Computed values

| Crystal | Symmetry | Case | Theory | Near-Fermi-level density of states (DOS, window half-width ≈ 0.4 eV) [states/eV per atom] |
|---|---|---|---|---|
| orthorhombic Ir3Ni | Pmmm, No. 47 | neutral antisite Ni on the Ir sublattice (next to 10 Ir and 2 Ni), 32-atom simulation cell | r²SCAN+SOC | 1.156 |